First-principles data

Compound, System, Functional, Remark, Hf 4f7/2 core-electron binding energy (CEBE) from the adsorbate-free substrate's vacuum level on a scale anchored to one measured line [eV]
hydroxyl-covered monoclinic HfO2(-111) with OH densities of 2.3 nm⁻² (terminal) and 2.3 nm⁻² (bridging), "surface Hf atom (bonded to 6 O, and to F of the adsorbate; 1.6 Å below the adsorbate-free surface's top heavy atom; one of 2 alike) beside intact adsorbed WF6, surface coverage 0.76 nm⁻²", HSE06 ΔSCF on r2SCAN+rVV10 geometries, "its lab check passed, but had no case like this; its calibration, in a metal, may not carry over; less sure for a transition metal in a compound", 21.64
CH3-functionalized a-SiO2 with 4.1 Si-CH3 sites per nm², "Hf atom (in a molecule with no bond to the surface; bonded to 4 N) of intact adsorbed Hf(NEtMe)4, surface coverage 0.69 nm⁻²", r2SCAN ΔSCF on r2SCAN+rVV10 geometries, "its lab check passed, but had no case like this; one small patch, and a learned potential made the glass; its calibration, in a metal, may not carry over; less sure for a transition metal in a compound", 19.50